Calculated properties

When Cd$_{4}$Te$_{3}$O [P$\bar{4}$3m, No. 215] is calculated with LAK (remark: doubtful: it includes the strain energy of another functional's geometry), the energy of mixing from CdTe and CdO in the F-43m structure is 130.8 meV/atom.